Simulation summary

At the r²SCAN+rVV10//rev-vdW-DF2 level, the reaction Rh(acac)* → Rh(CH3C(O)CHC(CH2)O)* + H* on Rh(100) (acac: acetylacetonate) (remark: the same calculation in rev-vdW-DF2 missed its lab check) shows a forward activation barrier from the adsorbed reactant of 0.26 eV.
According to r²SCAN+rVV10//rev-vdW-DF2, the dissociation of adsorbed MoO₂Br₂ into adsorbed MoOBr₂ and O on the Cl-covered, Si-terminated Mo₃Si(110) surface (7.4 Cl nm⁻²) (slab area 1.35 × 10⁻¹⁴ cm² per cell) (remark: the same calculation in rev-vdW-DF2 missed its lab check on clean surfaces' barriers; the layer rearranges into a higher form than its reference, and a lower one may exist; the saddle has no imaginary mode on a rigid slab) has a forward activation barrier from the adsorbed reactant of 0.54 eV.
According to r²SCAN+rVV10//rev-vdW-DF2, the reaction Si3H8* → SiH3SiHSiH3* + H* on Si-terminated PtSi(011) (axes b < a < c) precovered with 3.8 CH2CHCH2 per nm² (slab area 1.58 × 10⁻¹⁴ cm² per cell) (remark: the same calculation in rev-vdW-DF2 missed its lab check on clean surfaces' barriers) has a forward activation barrier from the adsorbed reactant of 1.19 eV, an Ea,rev (from separately adsorbed products) of 1.75 eV, an ETS − E(gas-phase reactant) of 0.70 eV and a TS energy shift, covered minus clean surface, gas-referenced of 1.13 eV.
According to optB88-vdW//rev-vdW-DF2, dissociation of adsorbed Ru(acac)2(CO)₂ into Ru(CH₃C(O)CHC(CH₂)O)(acac)(CO)₂* and H* over Ru(0001) at a precoverage of 5.0 CH₃ per nm² (1.59 nm² cell, acac: acetylacetonate) (remark: the same calculation in rev-vdW-DF2 missed its lab check on clean surfaces' barriers) has a forward activation barrier from the adsorbed reactant of 0.30 eV and a TS energy shift, covered minus clean surface, gas-referenced of 1.07 eV.
At the optB88-vdW//rev-vdW-DF2 level, the reaction AlCl* → Al* + Cl* on Al/Cu-terminated θ-CuAl2(101) (remark: the same calculation in rev-vdW-DF2 missed its lab check) shows a forward activation barrier from the adsorbed reactant of 0.41 eV and an ETS − E(gas-phase reactant) of -1.39 eV.
At the optB88-vdW//rev-vdW-DF2 level, the fragmentation of surface-bound SiFN(CH₃)₂ into N(CH₃)₂ and SiF adsorbates on ZrSi₂(021) (Si as the terminating layer, unit cell edges c < a < b) (remark: the same calculation in rev-vdW-DF2 missed its lab check) shows a forward activation barrier from the adsorbed reactant of 0.56 eV.
At the rev-vdW-DF2 level, the transfer of one hydrogen atom from SiH₃N(CH₃)₂* to the surface, leaving SiH₂N(CH₃)₂*, on Ni/Si-terminated NiSi(111) at an initial coverage of 7.8 Ni* per nm² (slab area 1.16 × 10⁻¹⁴ cm² per cell) (remark: this method missed its lab check on clean surfaces' barriers; an adsorbed state may be short-lived; it may split as it lands) shows a forward activation barrier from the adsorbed reactant of 0.02 eV.
At the r²SCAN+rVV10//rev-vdW-DF2 level, the reaction H2* → 2 H* on Al-terminated γ-TiAl(110) precovered with 8.8 H per nm² (slab area 1.37 × 10⁻¹⁴ cm² per cell) (remark: the same calculation in rev-vdW-DF2 missed its lab check on clean surfaces' barriers; the slab's lower magnetic state isn't used) shows a forward activation barrier from the adsorbed reactant of 0.75 eV, an Ea,rev (from separately adsorbed products) of 1.15 eV, an ETS − E(gas-phase reactant) of 0.79 eV and a TS energy shift, covered minus clean surface, gas-referenced of -0.04 eV.
At the r²SCAN+rVV10//rev-vdW-DF2 level, the dissociation of HfBr₃* into HfBr₂* and Br* on the Si-terminated HfSi(210) surface (lattice parameters b < c < a) (remark: the same calculation in rev-vdW-DF2 missed its lab check; the saddle has no imaginary mode on a rigid slab) shows a forward activation barrier from the adsorbed reactant of 0.71 eV.
According to RPBE//rev-vdW-DF2, Al(N(CH₃)₂)Cl(ads) → AlCl(ads) + N(CH₃)₂(ads) on D0₂₃ ZrAl₃(110) (Al-terminated) has a forward activation barrier from the adsorbed reactant of 0.78 eV.
At the RPBE//rev-vdW-DF2 level, the surface step Mo(CO)₂* → Mo(CO)* + CO* on molybdenum/silicon-terminated tetragonal MoSi₂(110) shows a forward activation barrier from the adsorbed reactant of 0.58 eV.
According to optB88-vdW//rev-vdW-DF2, the reaction CHCHCCC* → C2H2* + CCC* on Co/Si-terminated CoSi2(110) (remark: the same calculation in rev-vdW-DF2 missed its lab check; a much lower path may exist) has a forward activation barrier from the adsorbed reactant of 2.08 eV.
According to optB88-vdW//rev-vdW-DF2, the reaction RuCp2* → Ru(cyclo[CCHCHCHCH])(Cp)* + H* on Al-terminated RuAl(100) precovered with 16.1 H per nm² (slab area 1.61 × 10⁻¹⁴ cm² per cell) (remark: the same calculation in rev-vdW-DF2 missed its lab check on clean surfaces' barriers; the barrier may be too high, as the path starts above the reactants' lowest state; the barrier may be too low, as DFT didn't follow the whole path) has a forward activation barrier from the adsorbed reactant of 0.93 eV.
At the RPBE//rev-vdW-DF2 level, *PF₃ → *PF₂ + *F over Pt(111) shows a forward activation barrier from the adsorbed reactant of 1.49 eV and an ETS − E(gas-phase reactant) of 0.42 eV.
At the RPBE//rev-vdW-DF2 level, the reaction Ir(PF3)* → Ir* + PF3* on Si-terminated IrSi(011) (axes b < a < c) precovered with 10.2 P per nm² (slab area 1.57 × 10⁻¹⁴ cm² per cell) (remark: the top lies below the separated reactants or products) shows a forward activation barrier from the adsorbed reactant of 1.41 eV and a TS energy shift, covered minus clean surface, gas-referenced of -0.84 eV.
According to rev-vdW-DF2, loss of the acetylacetonate ligand from Al(acac)(CH₃)₂* giving Al(CH₃)₂* + acac* on Mo(321) (acac: acetylacetonate) (remark: this method missed its lab check) has a forward activation barrier from the adsorbed reactant of 0.04 eV and an ETS − E(gas-phase reactant) of -3.54 eV.
According to rev-vdW-DF2, the reaction Ir(CH2CH)(acac)* → Ir(acac)* + CH2CH* on Ir(100) (acac: acetylacetonate) (remark: this method missed its lab check) has a forward activation barrier from the adsorbed reactant of 0.72 eV.
According to rev-vdW-DF2, TaI(ads) → Ta(ads) + I(ads) on Al₃Ta(110) (Al termination) with 17.2 Al nm⁻² preadsorbed (slab area 1.4 × 10⁻¹⁴ cm² per cell) (remark: this method missed its lab check on clean surfaces' barriers; the surface itself rearranges; an adsorbed state may be short-lived; the barrier may be far too high, as the path may not begin at the reactant's lowest pose; only an estimate, as no saddle converged; the top lies below the separated reactants or products) has a forward activation barrier from the adsorbed reactant of 0.54 eV and an Ea,rev (from separately adsorbed products) of -0.22 eV.
At the RPBE//rev-vdW-DF2 level, the reaction CH3N(C)CH2CHCH2* → CH3N(C)CH2CCH2* + H* on Ni(111) shows a forward activation barrier from the adsorbed reactant of 0.82 eV.
According to r²SCAN+rVV10//rev-vdW-DF2, the reaction SiCl₄* → SiCl₃* + Cl* on Si-terminated NbSi₂(10-12) precovered with 3.9 CH₃O per nm² (slab area 1.53 × 10⁻¹⁴ cm² per cell) (remark: the same calculation in rev-vdW-DF2 missed its lab check on clean surfaces' barriers) has a forward activation barrier from the adsorbed reactant of 0.52 eV, an ETS − E(gas-phase reactant) of 0.10 eV and a TS energy shift, covered minus clean surface, gas-referenced of -0.02 eV.
According to r²SCAN+rVV10//rev-vdW-DF2, the dissociation step *CH₂CN → *CH₂ + *CN on the (100) facet of HfN terminated by both Hf and N (remark: the same calculation in rev-vdW-DF2 missed its lab check) has a forward activation barrier from the adsorbed reactant of 1.45 eV.
According to RPBE//rev-vdW-DF2, *Mo(NH₃)P(PF₃) → *MoP(PF₃) + *NH₃ on β-Mo₂N(001) (Mo/N-terminated) has a forward activation barrier from the adsorbed reactant of 0.72 eV.
According to RPBE//rev-vdW-DF2, the reaction SiH3N(CH3)2* → N(CH3)2* + SiH3* on Si-terminated TaSi2(10-12) precovered with 7.9 Br per nm² (1.53 nm² cell) (remark: the surface itself rearranges; an adsorbed state may be short-lived; it may split as it lands; the layer has a lower arrangement that the search missed; the saddle has no imaginary mode on a rigid slab; the layer rearranges into a higher form than its reference, and a lower one may exist; may include a further rebuilding of the surface; a lower path, on which other bonds change too, may exist; the reactant is unbound in this method, so this means little) has a forward activation barrier from the adsorbed reactant of 4.95 eV.
At the rev-vdW-DF2 level, the reaction NiCp(NO)* → Ni(Cp)* + NO* on Ni-terminated δ-Ni2Si(100) (axes b < a < c) (remark: this method missed its lab check; an adsorbate's ring lies on the surface, and has nearly left its metal) shows a forward activation barrier from the adsorbed reactant of 0.61 eV.